r2SCAN meta-GGA run on alpha-AlF3 (R-3c), interstitial W (remark: the spin is unsure; a lower state may be missing; this charge state isn't settled) finished: m_loc(W), q = -1, PAW-sphere projection = 0.91 Bohr magnetons, m_loc(W), q = -2, PAW-sphere projection = 1.64 Bohr magnetons
r2SCAN meta-GGA run on cubic AlAs, W at an interstitial site (remark: the spin is unsure; a lower state may be missing) finished: m_loc(W), q = +1, PAW-sphere projection = 0.68 Bohr magnetons